Calculated properties

Compound & Space group & Theory & ħω_p [eV] & rms band velocity at the Fermi level [×10⁵ m/s] & Interconnect figure of merit ρλ [×10⁻¹⁶ Ω m²] & ħω_p,min [eV] & Largest intraband plasma frequency [eV] & Resistivity scaling figure of merit ρλ for the best axis [×10⁻¹⁶ Ω m²] \\
\hline
orthorhombic Ag$_2$Hf$_3$Mg$_2$ & Cmmm & r2SCAN & 3.62 & 3.83 & 16.6 & 2.33 & 4.28 & 13.0 \\